Computed values

According to r2SCAN+U, Th8Mo4O15(O2)(PO4)8 (P1) has a volume per atom of 19.0 A^3/atom.
According to r²SCAN, BaZr2SnS6 (Pmn21) has a density ρ of 4.33 g/cm³, an E_hull (compound itself excluded from the hull) of 40 meV/atom and a cohesive energy Ec of 5.11 eV atom⁻¹.